Computed values

InGaZnO4 in the amorphous phase, O atom (bonded to 1 Ga and 3 Zn; 3.02 Å from the defect) at interstitial H (charge -1; as H on metal; nearest metals Zn at 1.6 Å, Ga at 1.8 Å, Ga at 2.7 Å, In at 3.1 Å and Ga at 3.3 Å) / r²SCAN (remark: not checked against measurements; a learned potential made the glass; usually not the lowest form at this charge; without the cell's charged background, about 0.2 eV higher per unit of positive charge; with the core hole its sign may differ) / initial-state O 1s binding-energy shift (relative to its element's mean in the defect-free film) 0.20 eV / initial-state O 1s binding-energy shift (relative to the same atom without the defect) -0.07 eV